First-principles data

We ran r2SCAN on Cs2CaI3Cl (Immm) (remark: doubtful: the cell and its end members may not have kept one structure) and found that its ΔE_mix vs. I4/mmm Cs2CaI4 and I4/mmm Cs2CaCl4 is -16.54 meV per atom.